When Zn at the B position in cubic BN (F-43m, no. 216) (charge 0, spin 1/2, about C3v symmetry, nucleus: B with 4 N at 1.50 to 1.58 Å, 3.19 Å from the atom with the most spin, mean of 6 alike) is calculated with HSE06 (remark: in a test radical the isotropic part was over 25% off the all-electron value), the isotropic ¹¹B hyperfine coupling constant is -2.18 MHz and the axial part b of the boron-11 hyperfine tensor (where A∥ = a + 2b) is 0.41 MHz.
We ran DD-PBE0 on HSE06 geometries on B on Al's site next to B on Al's site in wurtzite AlN (P63mc) (charge -1, spin 1/2, about C1 symmetry, nucleus: B with 4 N at 1.52 to 1.72 Å, part of the defect, 3.79 Å from the atom with the most spin) (remark: this charge is never the stable one) and found that its isotropic ¹¹B hyperfine coupling constant is -0.14 MHz, its axial part b of the boron-11 hyperfine tensor (where A∥ = a + 2b) is 0.27 MHz, its e²qQ/h for ¹¹B is -1.38 MHz and its net spin within the atom's Voronoi cell is 0.000 electrons.